First-principles data

A manganese dopant on a gallium site in wurtzite GaN (charge +1, spin 3/2, about Cs symmetry, nucleus: Ga with 4 N at 1.93 to 2.00 Å, 3.21 Å from the atom with the most spin, mean of 2 alike) was studied in HSE, where its quadrupole coupling eQVzz/h of ⁶⁹Ga equals 16.1 MHz, its field-gradient asymmetry η equals 0.26, its net spin on the atom (in its Voronoi cell) equals 0.010 electrons, its net s spin on the atom (in its PAW sphere) equals 0.004 electrons and its net p spin on the atom (in its PAW sphere) equals 0.007 electrons.